Cs₂K₂ZnP₂ (R3̄m, rhombohedral), ε_biax = -0.75% in the (112̄0) plane
functional: r²SCAN
minimum optical phonon frequency ω_min at the Γ point (imaginary modes negative): 39.97 cm⁻¹
average electronic part of the relative permittivity: 4.475
direction-averaged n(0): 2.115